When the band of the rock of SiH3 bonded to Ge (4 modes per cell) at the reacting site after the step Si2H6(g) → SiH3* + SiH3* (at the two atoms of one dimer (bare Ge and bare Ge)) on otherwise H-terminated Si(001)-2×1 (lateral cell size 2.4 nm²) is calculated with GGA-PBEsol (remark: the product may have lower forms), the intensity-weighted harmonic frequency ΣI_iω_i/ΣI_i is 477 cm⁻¹.

We ran rev-vdW-DF2 on the band of the bend of OH bonded to Si (the 3rd highest in wavenumber of 3 such; 2 modes per cell) at the reacting site after the step Hf-O-H* + ZrCl4 → Hf-O-ZrCl3* + HCl (earlier: HfCl4 binds at O-H and loses Cl as HCl, then H2O replaces the grafted group's Cl with OH, releasing HCl (three times)) on α-cristobalite SiO2(101) surface with 4.9 single silanol groups per nm² (lateral cell size 1.6 nm²) (remark: such values missed their lab check in r2SCAN+rVV10; the product may have lower forms; less sure, as it couples to atoms that were held) and found that its intensity-weighted harmonic frequency ΣI_iω_i/ΣI_i is 859 cm⁻¹.

We ran GGA-PBEsol on the band of the bend of OH bonded to Ge (2 modes per cell) at the reacting site before the step O-H* + Hf(NMe2)4 → O-Hf(NMe2)3* + HNMe2 on Ge(100)-(2×1), with one OH and one H on each dimer, and every OH on the same side of the row (1.3 nm² cell) and found that its intensity-weighted harmonic frequency ΣI_iω_i/ΣI_i is 911 cm⁻¹.

When the band of the bend of NH bonded to two Si (the 2nd highest in wavenumber of 3 such; 3 modes per cell) on amorphous Si3N4 slab bearing 4.3 NH2 and 4.3 NH per square nanometer of surface (lateral cell size 1.2 nm²) is calculated with r²SCAN+rVV10 (remark: such values missed their lab check in r2SCAN+rVV10; one small patch, and a learned potential made the glass), the intensity-weighted harmonic frequency ΣI_iω_i/ΣI_i is 1106 cm⁻¹ and the harmonic wavenumber ν̃ of the deuterated analogue (D instead of H) is 966 cm⁻¹.

When gaseous HfF2⁺ (doublet, cation of: hafnium difluoride) is calculated with ωB97X-D3(BJ), the harm. freq. (mode 1/3, ascending) is 166 cm⁻¹, the harm. freq. (mode 2/3, ascending) is 734 cm⁻¹ and the harm. freq. (mode 3/3, ascending) is 756 cm⁻¹.

When Si on Hf's site next to W on Hf's site in monoclinic HfO2 (P21/c) (charge +2, C1 symmetry, local vibrational mode: the highest of 2, mainly a stretch of O-Si) is calculated with r²SCAN (remark: its lab check passed, but had no case like this), the harmonic vibrational wavenumber is 951 cm⁻¹, the harmonic LVM frequency ω with ³⁰Si instead of ²⁸Si as the defect Si atom is 945 cm⁻¹ and the harmonic vibrational frequency with ¹⁸O substituted for ¹⁶O at an O site 1.64 Å from the defect Si atom is 913 cm⁻¹.